DFT results

According to DFT-PBEsol, niobium-site vanadium (14-fold site) in Ta3Nb4Fe (space group P4/mmm) (1 in 16) has an energy of substitution of 0.22 eV. At the PBEsol+D3(BJ) level, Al4P2BiAs (space group I-4) shows a V/N of 22.9 Å3/atom. At the HISS level, the (110) surface of La3GaO (space group C2/m) (12.4 Å film) shows a work function φ of 2.32 eV. According to DFT-PBEsol, V4NiGaC2 (space group P-6m2) has a DOS within ~0.4 eV of EF of 0.620 states/eV per atom. According to WC, NiAgCu2 (space group I4/mmm) (remark: doubtful: it includes the strain energy of another functional's geometry) has a heat of formation of 0.16 eV atom⁻¹. According to PET-OMat-S (machine-learned potential), selenium-site arsenic (site 8 of 8) in ordered PbZnSe1.6Te0.4 (space group P1) (1 in 16) has an energy of substitution of 1.39 eV. According to r²SCAN+rVV10, a neutral cobalt-on-palladium antisite in Co3Pd (space group P4/mmm) (32-atom cell) has a DOS within ~0.4 eV of EF of 0.801 states/eV per atom, a spin polarization near the Fermi level of -66.37 %, a total spin magnetic moment of the cell of 49.94 μ_B and a highest spin moment of any atom of 2.077 μ_B. At the optB88-vdW level, the (10-10) surface of MnNi5 (space group P-62m) (3.7 Å film) (remark: doubtful: it includes the strain energy of another functional's geometry) shows a surface energy of 2.89 J m-2. According to DFT-HSE06, the (111) surface of AuCu3-type YbSn3 (10.7 Å film) (remark: doubtful: it includes the strain energy of another functional's geometry) has a surface energy of 0.51 J m-2. At the rVV10 level, a sheet of FeNiTe (space group P-3m1) (1 layer) shows a work function φ of 4.15 eV. According to optPBE-vdW, the (11-20) surface of La2Rh (space group R-3m) (6.4 Å film) has a work function φ of 3.07 eV. At the MACE-MPA-0 (machine-learned potential) level, a neutral Al-on-Cu antisite in Hf3RhCu2Al3 (space group P31m) (54-atom cell, from the pure elements) shows a defect formation energy of -0.05 eV. According to optB86b-vdW, the (101) surface of NbNi4Al5 (space group P4/mmm) (8.4 Å film) (remark: doubtful: it includes the strain energy of another functional's geometry) has a surface energy of 2.47 J m-2. At the MACE-MPA-0 (machine-learned potential) level, Pd2NiSb6 (space group P-31m) shows a bulk modulus of 77 GPa. According to PBEsol+SOC, the (100) surface of D022 VPd3 (space group I4/mmm) (3.8 Å film) (remark: not the ground state) has a magnetic moment per atom of 0.38 μ_B/atom. According to DFT-PBEsol, molybdenum-site titanium (site 1 of 5) in TaWMo5 (space group I4mm) (1 in 25) has an energy of substitution of 0.02 eV. At the DFT-HSE06 level, strontium-site yttrium in Ba2SrB2O6 (space group R-3m) (1 in 4) shows a calculated maximum gap around the Fermi energy of 4.994 eV and a calculated occupied-unoccupied gap of 0.000 eV. At the MACE-MPA-0 (machine-learned potential) level, PbCdOCl2 (space group P21/c) shows a V/N of 24.3 Å3/atom. According to DFT-HSE06, a neutral magnesium interstitial in Mg3CuAl3Ge2 (space group P31m) (27-atom cell, from the pure elements) (remark: doubtful: it includes the strain energy of another functional's geometry) has a defect formation energy of 2.77 eV. According to DFT-HSE06, a neutral sulfur vacancy (site 1 of 4) in Cd3Hg3S4Te2 (space group P3m1) (48-atom cell, from the pure elements) has a defect formation energy of 3.10 eV. At the MACE-MPA-0+D3(BJ) (machine-learned potential) level, In2HfO5 (space group Cmcm) shows a Voigt–Reuss–Hill shear modulus of 50.47 GPa, a Young's modulus (Voigt–Reuss–Hill average) of 135.8 GPa, a Voigt-Reuss-Hill Poisson ratio ν_VRH of 0.346, a longitudinal sound velocity vl (polycrystalline) of 5.527 km s⁻¹, a vt (polycrystal) of 2.684 km s⁻¹ and a θD from the mean sound velocity of 368.5 K. According to rVV10, MoReS3Te (space group Pmn21) has a heat of formation of -0.48 eV atom⁻¹. According to DFT-PBEsol, the (11-20) surface of MoRu2Co (space group P-6m2) (4.0 Å film) has a DOS within ~0.2 eV of EF of 1.165 states/eV per atom, a spin polarization near the Fermi level of -24.05 % and a highest spin moment of any atom of 1.682 μ_B. At the SOGGA level, W2Mo9 (space group C2/m) shows a DOS within ~0.4 eV of EF of 0.621 states/eV per atom.